Simulation summary

r2SCAN predicts that Ta<sub>5</sub>Mn<sub>4</sub>Pd (P4/mmm, #123) has an interband ε2 (0.5 eV) of 68, an interband ε2 (0.75 eV) of 66, an interband ε2 (1 eV) of 28, an interband ε2 (1.25 eV) of 22, an interband ε2 (1.5 eV) of 30 and an interband ε2 (2 eV) of 30. r2SCAN predicts that AgAl<sub>2</sub> (P3m1, #156) has an interband ε2 (0.5 eV) of 211, an interband ε2 (0.75 eV) of 119, an interband ε2 (1 eV) of 80, an interband ε2 (1.25 eV) of 50, an interband ε2 (1.5 eV) of 35 and an interband ε2 (2 eV) of 23.